crystal	symmetry	functional	result
Ba2SrBiO6	P-31c	r2SCAN meta-GGA	electrons per atom (filled shells, Ba 5p) 5.9; band centre from the Fermi level (filled shells, Ba 5p) -10.35 eV; electrons per atom (filled shells, Bi 6s) 1.0; band centre from the Fermi level (filled shells, Bi 6s) -7.72 eV; electrons per atom (filled shells, Bi 6p) 1.1; band centre from the Fermi level (filled shells, Bi 6p) -3.11 eV
GeSbTe3	R-3	GW (G₀W₀@r2SCAN)	computed band gap 0.58 eV
Ag4BeF6	Cc	r2SCAN meta-GGA	field gradient Vzz (Be) 0.06 ×10²¹ V/m²; field gradient's asymmetry (Be) 0.76; quadrupole coupling size (Be) 0.077 MHz; highest NQR line (Be) 0.042 MHz
Rh6IrCu	C2/m	r2SCAN meta-GGA	resistivity times mean free path along worst axis 9.14 ×10⁻¹⁶ Ω m²
Na2Co(SO4)2·4H2O	P21/c	r2SCAN+U	electron density of states mass 18 m_e; effective density of conduction states at 300 K 1.9e+21 per cm³; distance to the next conduction band of its spin 0.00 eV; distance to the conduction bottom of the other spin 1.26 eV; hole density of states mass 12 m_e; effective density of valence states at 300 K 1e+21 per cm³
YZrGa3	Cmcm	r2SCAN meta-GGA	field gradient Vzz (Y) -1.86 ×10²¹ V/m²; field gradient's asymmetry (Y) 0.28; field gradient Vzz (Zr) -3.26 ×10²¹ V/m²; field gradient's asymmetry (Zr) 0.09; quadrupole coupling size (Zr) 13.9 MHz; highest NQR line (Zr) 4.15 MHz
SrYAgSe3	C2/m	r2SCAN+rVV10	mean Bader basin volume (Ag) 21.7 Å³; mean Bader basin volume (Sr) 19.4 Å³; mean Bader basin volume (Y) 15.1 Å³; mean Bader basin volume (Se) 32.9 Å³
TbCo3B2	P6/mmm	r2SCAN meta-GGA	permittivity at 633 nm (ε1) -0.12; permittivity at 633 nm (ε2) 22
Li2GeV2SiO10	Pm	r2SCAN meta-GGA	electron mass (along b) 3.3 m_e; electron mass (normal to the ab plane) 7.1 m_e; electron mass (along a) 22 m_e
Li2Co3F8	C2/m	r2SCAN+U	nearest neighbours (Li–F) 1.87 Å; nearest neighbours (Co–F) 2.01 Å
Ti4Cr2C3P3	C2/c	r2SCAN meta-GGA	field gradient Vzz (Cr) -1.28 ×10²¹ V/m²; field gradient's asymmetry (Cr) 0.86; quadrupole coupling size (Cr) 4.64 MHz; highest NQR line (Cr) 2.59 MHz
LaAs3S6	P2_1/m	r2SCAN+rVV10 shifted to the HSE06 gap	refractive index at long wavelengths 3.09; electronic permittivity 9.56; refractive index at 589 nm 3.64; birefringence at long wavelengths 0.539; birefringence at 589 nm 1.054; onset of direct absorption at 1 per μm 1.68 eV